Computed values

compound; symmetry; system; theory; ΔEf [eV]
WMoO6 (tungsten molybdenum oxide); Pm, monoclinic; neutral Vac_{O} defect (site 6 of 6), 32-atom cell, from the pure elements; rVV10; 3.61